Computed values

- KMgAs (#129): DD-r²SCANH with spin-orbit coupling Eg^dir − Eg (DD-r2SCANH) 0.03 eV
- KMgBe3F9 (R3): DD-r²SCANH Eg^dir − Eg (DD-r2SCANH) 0.06 eV
- Na3CuC4 (#166): DD-r²SCANH with spin-orbit coupling Eg^dir − Eg (DD-r2SCANH) 0.18 eV
- LiTaO2 (#194): DD-r²SCANH with spin-orbit coupling Eg^dir − Eg (DD-r2SCANH) 0.00 eV
- ordered Hf0.5Ti0.5O2 (#13): DD-r²SCANH with spin-orbit coupling Eg^dir − Eg (DD-r2SCANH) 0.04 eV
- Sr3TeS2 (#12): DD-r²SCANH with spin-orbit coupling Eg^dir − Eg (DD-r2SCANH) 0.47 eV
- Na7(CO3)2F3 (#174): DD-r²SCANH Eg^dir − Eg (DD-r2SCANH) 0.13 eV
- BiB3O6 (C2): DD-r²SCANH with spin-orbit coupling Eg^dir − Eg (DD-r2SCANH) 0.43 eV
- SnO (#61): DD-r²SCANH with spin-orbit coupling Eg^dir − Eg (DD-r2SCANH) 0.12 eV
- CuAu3S2 (#166): DD-r²SCANH with spin-orbit coupling Eg^dir − Eg (DD-r2SCANH) 0.00 eV
- LiPO3 (#122): DD-r²SCANH Eg^dir − Eg (DD-r2SCANH) 0.09 eV
- K3NaS2 (Ibam): DD-r²SCANH Eg^dir − Eg (DD-r2SCANH) 0.00 eV
- PbGeO3 (#148): DD-r²SCANH with spin-orbit coupling Eg^dir − Eg (DD-r2SCANH) 0.26 eV
- LiCuTiBr6 (#1): DD-r²SCANH with spin-orbit coupling Eg^dir − Eg (DD-r2SCANH) 0.13 eV
- Ca3As2 (P-4m2): DD-r²SCANH with spin-orbit coupling Eg^dir − Eg (DD-r2SCANH) 0.00 eV
- LuOF (#129): DD-r²SCANH with spin-orbit coupling Eg^dir − Eg (DD-r2SCANH) 0.22 eV
- monoclinic Lu2O3 (#12): DD-r²SCANH with spin-orbit coupling Eg^dir − Eg (DD-r2SCANH) 0.03 eV
- NaH2BS3O12 (#1): DD-r²SCANH Eg^dir − Eg (DD-r2SCANH) 0.17 eV
- Rb2Pt3Se4 (Fmmm): DD-r²SCANH with spin-orbit coupling Eg^dir − Eg (DD-r2SCANH) 0.19 eV
- Li3SbS4 (#121): DD-r²SCANH with spin-orbit coupling Eg^dir − Eg (DD-r2SCANH) 0.05 eV
- Li2HfO3 (#15): DD-r²SCANH with spin-orbit coupling Eg^dir − Eg (DD-r2SCANH) 0.12 eV
- β-Na2S2: DD-r²SCANH Eg^dir − Eg (DD-r2SCANH) 0.00 eV
- Li2MgSiO4 (#7): DD-r²SCANH Eg^dir − Eg (DD-r2SCANH) 0.15 eV
- LiClO4·3H2O (#186): DD-r²SCANH Eg^dir − Eg (DD-r2SCANH) 0.00 eV
- NbSiCl8 (C2/m): DD-r²SCANH with spin-orbit coupling Eg^dir − Eg (DD-r2SCANH) 0.00 eV
- PdCl2 (#12): DD-r²SCANH with spin-orbit coupling Eg^dir − Eg (DD-r2SCANH) 0.47 eV
- Tl2Cd3(CN2)4 (#12): DD-r²SCANH with spin-orbit coupling Eg^dir − Eg (DD-r2SCANH) 0.18 eV
- ordered Cs0.25Rb0.75Cl (#229): DD-r²SCANH with spin-orbit coupling Eg^dir − Eg (DD-r2SCANH) 0.00 eV
- KNaC2 (P213): DD-r²SCANH Eg^dir − Eg (DD-r2SCANH) 0.00 eV
- Sr2SiP4 (#122): DD-r²SCANH with spin-orbit coupling Eg^dir − Eg (DD-r2SCANH) 0.09 eV
- ThGeO4 (#125): DD-r²SCANH with spin-orbit coupling Eg^dir − Eg (DD-r2SCANH) 0.14 eV
- BaZnP2O7 (C2): DD-r²SCANH with spin-orbit coupling Eg^dir − Eg (DD-r2SCANH) 0.46 eV